## hexagonal HfTaAlC (space group P-6m2)
r2SCAN meta-GGA results
mean Bader basin volume (Hf): 13.8 Å³
mean Bader basin volume (Ta): 15.3 Å³
mean Bader basin volume (Al): 19.9 Å³
mean Bader basin volume (C): 12.0 Å³

## MgCuAuIn (space group F-43m)
r2SCAN meta-GGA results
mean Bader basin volume (Mg): 5.8 Å³
mean Bader basin volume (Cu): 17.4 Å³
mean Bader basin volume (Au): 26.8 Å³
mean Bader basin volume (In): 18.8 Å³

## orthorhombic sodium zinc orthosilicate (Na2ZnSiO4) (space group Pna2_1)
r2SCAN meta-GGA results
mean Bader basin volume (Na): 8.7 Å³
mean Bader basin volume (Zn): 11.1 Å³
mean Bader basin volume (Si): 2.9 Å³
mean Bader basin volume (O): 17.2 Å³

## cubic CsNi2F6 (space group Fd-3m)
r2SCAN+U results
mean Bader basin volume (Cs): 35.8 Å³
mean Bader basin volume (Ni): 7.7 Å³
mean Bader basin volume (F): 13.3 Å³

## tetragonal TbMn2Si2 (space group I4/mmm)
r2SCAN meta-GGA results
mean Bader basin volume (Tb): 16.6 Å³
mean Bader basin volume (Mn): 13.5 Å³
mean Bader basin volume (Si): 19.7 Å³

## Y2Ga3Ge (space group Pmm2)
r2SCAN meta-GGA results
mean Bader basin volume (Y): 16.8 Å³
mean Bader basin volume (Ga): 21.7 Å³
mean Bader basin volume (Ge): 24.7 Å³

## monoclinic Cs3Rb2US6 (space group C2/m)
r2SCAN+rVV10 results
mean Bader basin volume (Cs): 39.8 Å³
mean Bader basin volume (Rb): 28.5 Å³
mean Bader basin volume (U): 17.4 Å³
mean Bader basin volume (S): 36.0 Å³

## trigonal LaTiTeO6 (space group P312)
r2SCAN meta-GGA results
mean Bader basin volume (La): 19.5 Å³
mean Bader basin volume (Ti): 7.1 Å³
mean Bader basin volume (Te): 10.4 Å³
mean Bader basin volume (O): 14.7 Å³

## tetragonal CuFeAlSe4 (space group P4_122)
r2SCAN meta-GGA results
mean Bader basin volume (Cu): 14.9 Å³
mean Bader basin volume (Fe): 10.6 Å³
mean Bader basin volume (Al): 5.4 Å³
mean Bader basin volume (Se): 26.8 Å³

## monoclinic Ba2Ti3Nb4O18 (space group P2_1/c)
r2SCAN meta-GGA results
mean Bader basin volume (Ba): 23.4 Å³
mean Bader basin volume (Ti): 7.0 Å³
mean Bader basin volume (Nb): 9.1 Å³
mean Bader basin volume (O): 13.3 Å³

## hexagonal EuHg3 (space group P6_3/mmc)
r2SCAN meta-GGA results
mean Bader basin volume (Eu): 20.6 Å³
mean Bader basin volume (Hg): 27.8 Å³

## tetragonal Ca2MnRh4As3 (space group P-4m2)
r2SCAN meta-GGA results
mean Bader basin volume (Ca): 13.1 Å³
mean Bader basin volume (Mn): 12.7 Å³
mean Bader basin volume (Rh): 20.0 Å³
mean Bader basin volume (As): 19.0 Å³

## Na3BaSr2BiAs2 (space group Amm2)
r2SCAN+rVV10 results
mean Bader basin volume (Na): 10.2 Å³
mean Bader basin volume (Ba): 30.5 Å³
mean Bader basin volume (Sr): 22.7 Å³
mean Bader basin volume (Bi): 62.5 Å³
mean Bader basin volume (As): 48.7 Å³

## triclinic BiHgN (space group P-1)
r2SCAN+rVV10 results
mean Bader basin volume (Bi): 35.7 Å³
mean Bader basin volume (Hg): 31.0 Å³
mean Bader basin volume (N): 18.2 Å³

## rhombohedral K6CuF12 (space group R-3)
r2SCAN meta-GGA results
mean Bader basin volume (K): 19.4 Å³
mean Bader basin volume (Cu): 7.2 Å³
mean Bader basin volume (F): 16.5 Å³

## orthorhombic Sr2GaAlS5 (space group Cmc2_1)
r2SCAN meta-GGA results
mean Bader basin volume (Sr): 18.4 Å³
mean Bader basin volume (Ga): 12.0 Å³
mean Bader basin volume (Al): 5.5 Å³
mean Bader basin volume (S): 29.1 Å³